Computed values

With HSE06 hybrid DFT, we obtain for BaIrO4 in C2/c a magnetic moment per atom of 0.17 μB per atom.

With HSE06 hybrid DFT, we obtain for N_C (next to 4 Ge) in Ge₆Si₅C₃ in Cm, monoclinic (1 in 6) an electronic DOS in a window of about ±0.4 eV centered on the Fermi energy of 0.083 states/eV per atom.

Calculations on Ni₅CuPt₄Ir₄ in P1̄, triclinic with r2SCAN meta-GGA yield a D_calc of 17.05 g/cm^3, an avg. NN distance rNN of 2.564 Å, a cell parameter a of 5.379 Å, a b lattice parameter of 5.873 Å, a length of lattice vector c of 6.976 Å and an average distance between Cu and its 12 nearest neighbours of 2.651 Å.

With GGA-PBEsol, we obtain for N substituting for O (site 1 of 3) in Sr3V2O5H2 in Immm (20% N) (remark: not the ground state) an electronic DOS in a window of about ±0.4 eV centered on the Fermi energy of 0.263 states/eV per atom, a DOS spin polarization near EF of 26.19 %, a cell spin magnetic moment of 2.671 Bohr magnetons and a highest spin moment of any atom of 1.014 Bohr magnetons.

Calculations on the (11-20) surface of IrCo3Ni2 in P3m1 (6.4 Å film) with GGA-PBEsol yield a magnetic moment per atom of 1.17 μB per atom.

Calculations on a (010) film of Ti2Nb2In (about 11 Å thick (on the ordered crystal's own axes), with Al for the outermost In) with GGA-PBEsol yield an electronic DOS in a window of about ±0.2 eV centered on the Fermi energy of 1.256 states/eV per atom, a DOS spin polarization near EF of 3.22 % and a highest spin moment of any atom of 0.117 Bohr magnetons.

With PBEsol+SOC, we obtain for the (101̄0) facet of hexagonal Laves phase ReBe₂ (7.5 Å film) a work function φ of 4.67 eV.

Calculations on Nb2Pt2Ag3Pd5 in Cm with PET-MAD-S 1.6 (machine-learned potential) yield a Hill shear modulus of 56.91 GPa, a Hill-averaged Young's modulus of 152.2 GPa, a frequency of the highest optical mode at Γ in the computed cell of 202.2 1/cm, a mixing enthalpy with respect to Cmmm NbPtPd₄ and Cmmm NbPtAg₄ of -23.63 meV atom⁻¹, a νH of 0.337 and a polycrystalline P-wave velocity of 4.304 km/s.

With rVV10, we obtain for Tiᵢ[0] in WTiP₂ in P3̄m1, trigonal (36-atom cell) an electronic DOS in a window of about ±0.4 eV centered on the Fermi energy of 0.485 states/eV per atom.

Experimentally, undoped Rh2S3 (orthorhombic, Pbcn) has a band gap of 0.8 eV (thermal gap). With HSE06 hybrid DFT, we obtain for P substituting for S (site 1 of 2) in Rh2S3 in Pbcn (1 in 24) a theoretical maximum bandgap in the neighbourhood of the Fermi energy of 0.805 eV and a theoretical energy gap between occupied and unoccupied states of 0.000 eV.

Calculations on a neutral C vacancy (next to 6 V) in NbVC in P3m1 (36-atom cell, from the pure elements) with GGA-PBEsol yield a formation enthalpy of 3.00 eV.

Calculations on RhTi₃ in Cmcm, orthorhombic with GGA-PBEsol yield an enthalpy of formation of -0.45 eV atom⁻¹.